According to DFT-LDA, a sheet of WSSe (space group P-3m1) (1 layer) has a formation energy of -0.78 eV/atom.